DFT results

r2SCAN+rVV10 gives a C atom (in a molecule with no bond to the surface; bonded to 3 H and C) of intact adsorbed BuPO3H2 on a-SiO2 (4.1 Si-CH3/nm²) (coverage 0.69 per nm²) (remark: one small patch, and a learned potential made the glass) a bond length C-H of 1.09 Å, a bond length C-C of 1.52 Å and a height above the adsorbate-free surface's top heavy atom of 1.5 Å.